Calculations on P₂Te₂O₉ (Cc, #9) with G0W0@r2SCAN, before the exciton yield a calculated E_g (G0W0, no excitonic correction) of 6.04 eV.

With r2SCAN+rVV10, we obtain for Sc₆Se₅ (C2/m, #12) a bulk modulus B_0 of 81 GPa.

With r2SCAN+rVV10, we obtain for SrCa(O₂)₂ (C2/m, #12) a bulk modulus B_0 of 81 GPa.

Calculations on CsAuTe (Pmma, #51) with HSE06 yield a calculated smallest direct gap of 1.77 eV and a calculated energy gap including spin-orbit interaction of 1.65 eV.

With r2SCAN+rVV10, we obtain for the (11-2) surface of SrGe(PO4)2 (C2/m) an electron affinity (semilocal DFT) of 2.98 eV and a semilocal IP of 8.29 eV.

Calculations on Mn3WO6 (R-3) with r2SCAN+U (remark: without LO-TO splitting) yield a highest phonon wavenumber at q = 0 (without LO–TO splitting) of 806 1/cm.

Calculations on cobalt hydrogencyanamide (Pnnm, #58) with r2SCAN+rVV10 yield a DOS effective mass of electrons m_de of 1.46 mₑ, a hole DOS mass of 3.23 mₑ, a minimum energy separation to the next conduction band for states near the CBM of 0.21 eV, an electron effective mass in the lightest direction of 2.24 mₑ, a heaviest principal electron mass of 2.95 mₑ and an energy separation between the CBM and the opposite-spin conduction band edge of 2.49 eV.

Calculations on Sr4HfO6 (R-3c) with an optimally tuned hybrid (PBE-based, with a spin-orbit correction) yield a calculated difference between the minimum direct gap and the fundamental gap with the optimally tuned hybrid functional of 0.00 eV.

Calculations on HfTiN (Cmmm, #65) with r2SCAN yield an atomic volume of 13.8 A^3/atom.

With optB86b-vdW, we obtain for Y2SiP (Cmcm) a magnetic moment per atom of 0.00 μB per atom.

Calculations on InAlSb₂ (P4̄m2, #115) with the study of doping limits (r2SCAN, against HSE06's band edges) yield an n-type doping limit below the conduction band minimum of -0.22 eV and a p-type doping limit above the VBM of -0.52 eV.

With r2SCAN, we obtain for AcAu₂Cd₄ (I4/mmm, #139) an atomic volume of 22.5 A^3/atom.

With r2SCAN+D4, we obtain for the (4 0 1̄) facet of Sb₂TeS₆ (C2/m, #12) an E_surf of 0.26 J/m2.

With HSE06, we obtain for In12IrV3O28 (Cm) a calculated bandgap energy of 1.33 eV.

Calculations on the (101̄0) facet of strontium zinc tantalate (P3̄m1, #164) with r2SCAN (remark: may be polar) yield an E_surf of 1.77 J/m2.

With HSE06, we obtain for rhombohedral PrZnPO (remark: 4f levels left out) a calculated smallest direct gap of 1.98 eV.

Calculations on Sr₃Bi₂O (Cmcm, #63) with r2SCAN+rVV10 yield a magnetic moment per atom of 0.00 μB per atom.

With HSE06, we obtain for LaAg(CO3)2 (Pmc21) a magnetic moment per atom of 0.00 μB per atom.

Calculations on BaCuSeF (P4/nmm, #129) with r2SCAN yield a density ρ of 6.08 g/cm³, an energy relative to competing phases of -26 meV atom⁻¹ and an E_coh per atom of 4.58 eV per atom.

With r2SCAN, we obtain for GaAlSb₂ (I4̄2d, #122) a density ρ of 4.84 g/cm³, an energy relative to competing phases of 3 meV atom⁻¹ and an E_coh per atom of 3.13 eV per atom.

Calculations on ThIr2Si2 (P4/nmm) with r2SCAN yield a density ρ of 12.89 g/cm³, an energy relative to competing phases of -95 meV atom⁻¹, an E_coh per atom of 7.07 eV per atom and a N(E_F) of 0.53 per eV per atom.

Calculations on the (0001) surface of Zr3Ti2Ge3 (P63/mcm) with r2SCAN yield a workfunction of 3.29 eV.

With r2SCAN, we obtain for YMnSn₂ (Pbam, #55) a shear modulus of 43 GPa and a Young's modulus (Y) of 106 GPa.

Calculations on pentasulfur hexanitride (C2/c, #15) with GW (G0W0@r2SCAN) yield a calculated bandgap energy of 4.07 eV.

Calculations on HfRhGa₂ (I4mm, #107) with r2SCAN yield a magnetic moment per atom of 0.00 μB per atom.

With r2SCAN, we obtain for CuMg₂IrO₆ (P1, #1) (remark: the magnetic order is undecided) a maximum local moment m_max of 0.91 Bohr magnetons and a magnetic polarization J of 0.00 T.

Calculations on the (0001) facet of FeAlO₃ (R3̄, #148) with r2SCAN+U yield a H adsorption energy at an anion site of -0.81 eV.

With r2SCANh, we obtain for α-zinc pyrovanadate a formation energy per atom of -2.26 eV per atom.

Calculations on Fe_Si in Cu₂ZnSiTe₂Se₂ (C2, #5) with r2SCAN, against HSE06's band edges yield an acceptor transition level relative to the valence band maximum of 0.14 eV and a distance of the deepest charge transition level from the closer band edge of 0.14 eV.

Calculations on 1T-HfSe2 (P-3m1) (temperature: 300, carriers: electrons, doping: 19) with r2SCAN yield an n-type power factor anisotropy at 300 K (AMSET, best-axis peak over worst-axis value at the same doping) of 20.4, a zT_max (n-type, 300 K, assumed κ_lat) of 0.66, an electron deformation potential of 2.8 eV and a high-frequency dielectric constant ε_∞ used in the AMSET calculation of 9.2.

Calculations on the (0 0 1) facet of LiCd₂InS₄ (Cm, #8) with r2SCAN yield an E_surf of 0.38 J/m2.

With DD-RSH-CAM with spin-orbit coupling, we obtain for YAgTe₂ (P4̄2₁m, #113) a calculated bandgap energy of 1.47 eV.